We ran r2SCAN on a free-standing 0.47 nm diameter [110] nanowire of TiAl in P4/mmm (indices of the four-atom cell, 3 atoms per repeat, as Al2Ti, in a competing spin state with moments of up to 1.52 μB that sum to 1.54 μB) (remark: the relaxation wasn't fully converged; magnetic here, unlike the bulk, perhaps spuriously) and found that its energy per 3-atom cell above the magnetic state with local moments of up to 1.41 μB totaling 1.45 μB is 0.010 eV.
We ran RPBE on rescaled r2SCAN geometries on a free-standing 0.47 nm diameter [111] nanowire of Mo in Im-3m (3 atoms per repeat, in a competing spin state with moments of up to 0.17 μB that sum to 0.49 μB) (remark: the relaxation wasn't fully converged; functionals differ widely on its moments) and found that its energy difference E − ENM per 3-atom cell is 0.007 eV.